Computed values

tetragonal MgZnSe₂ in P4̄m2, As_Mg center, an ordered alloy, with the pure elements as reservoirs by HSE06 hybrid DFT (remark: not checked against measurements) => defect formation energy E^f for a mid-gap Fermi level 4.00 eV, ground-state defect charge for EF − EV = Eg/2 1 e, E_form at the VBM (q = +2) 2.08 eV, E_form at the VBM (q = +1) 2.53 eV, E_form at the VBM (q = 0) 4.52 eV, E_form at the VBM (q = -1) 6.97 eV
amorphous In-Zn oxide (In:Zn = 2:1), Zn atom (bonded to 4 O; 3.79 Å from the defect) at an O vacancy holding two H (charge 0; as two H on metals; the missing O was bonded to 1 In and 2 Zn; nearest metals Zn at 2.0 Å, In at 2.1 Å, Zn at 2.3 Å, In at 3.4 Å and In at 3.4 Å) by HSE06 on r2SCAN geometries (remark: such values missed their lab check; a learned potential made the glass; the sign means little, as η is near 1) => ⁶⁷Zn NQCC (C_Q) -13.7 MHz
beta-Ga2O3 in C2/m, Cl on O's site next to Zn on Ga's site, in its lowest form at each charge by DD-r2SCAN (remark: not checked against measurements) => trace of the relaxation volume tensor for q = +2, EF at the VBM 11.8 Å^3, V_rel (q = +2, EF = CBM) 26.2 Å^3, linear strain dependence of the formation energy under in-plane biaxial tension on (001), defect charge +2, Fermi level pinned at the valence band edge -116 meV/%, strain coefficient of the formation energy for uniaxial stress along [100], tension positive, charge state q = +2, EF = VBM 34 meV/%
a shorted capacitor of polar (Pca21) Hf0.5Zr0.5O2 (001) on Ti-ended TiN(111) and under Pd(111), 8 cation planes thick, ordered alloy, rock-salt TiN and fcc Pd strained to fit the film, abrupt single-domain model, polarization counted from cubic fluorite by TASK on r2SCAN+rVV10 geometries (remark: not checked against measurements; the top electrode is strained by up to 5.4%; such voltages were far off in lab checks, mostly with the wrong sign) => built-in voltage Vbi (top minus bottom electron barrier, D = 0) 2.04 V
α-cristobalite SiO₂(101) with single silanols (one OH per surface Si) at 4.9 per nm², reaction O-Ni(dmamp)* + H2O → O-Ni(OH)* + Hdmamp (co-reactant's ligand exchange; following O-H* + Ni(dmamp)2 → O-Ni(dmamp)* + Hdmamp; the grafted Ni is bonded to one O and one OH of the surface; dmamp = 1-dimethylamino-2-methyl-2-propoxo), 1.63 nm² cell by transition-state theory on ωB97M-V//r2SCAN+rVV10 (remark: r2SCAN+rVV10 missed its lab check on barriers; a lower path may exist; a spin crossing wasn't calculated; its electronic state is in doubt; the products lie above the transition state; the reference surface isn't in its lowest form; the reference surface relaxed to a lower form) => common logarithm of the barrier-crossing frequency per free site, in s⁻¹, from the gas at 1 Torr and 100 °C -0.1, common logarithm of the barrier-crossing frequency per free site, in s⁻¹, from the gas at 1 Torr and 200 °C 0.3, common logarithm of the barrier-crossing frequency per free site, in s⁻¹, from the gas at 1 Torr and 300 °C 0.5, common logarithm of the barrier-crossing frequency per free site, in s⁻¹, from the gas at 1 Torr and 400 °C 0.7
otherwise H-covered Si(001)-2×1, reaction Si(SiH3)4(g) → Si(SiH3)3* + SiH3* (dissociative adsorption) at the two atoms of one dimer (bare Si and bare Si), 2.36 nm² cell by HSE06-D3(BJ)//r2SCAN+rVV10 with a ωB97M-V cluster correction (remark: r2SCAN+rVV10 missed its lab check on barriers) => ΔE‡ relative to the adsorbed reactants 0.85 eV, transition-state energy relative to the separated reactants 0.06 eV, reverse barrier 3.17 eV, overall ΔE‡ (greatest rise from any state to any that follows it) 0.85 eV
wurtzite GaN in P6₃mc, nearest-neighbor B_Ga–Fe_Ga pair, in its lowest form at each charge by HSE06 hybrid DFT (remark: a charge isn't stable at this strain; not checked against measurements) => Fermi level above EV at which the stable charge state changes between +1 and 0, with -2% biaxial strain in the (001) plane -0.038 eV
hexagonal V₂AlC in P6₃/mmc, Hf_Al center by RPBE on r2SCAN geometries (remark: not checked against measurements) => dissolution energy of Hf with elemental bulk Hf and Al as reference states 0.93 eV